According to HSEsol, monoclinic TiAu9 [C2/m, #12] has a density of states N(E) averaged over approximately E_F ± 0.2 eV of 0.338 states/eV per atom.
At the MACE-MPA-0+D3(BJ) (machine-learned potential) level, a neutral vacancy on the O sublattice (site 2 of 5) in monoclinic NaBaScSi2O7 [P21/m, #11] (24-atom cell, from the pure elements) shows a defect formation energy of 6.4 eV.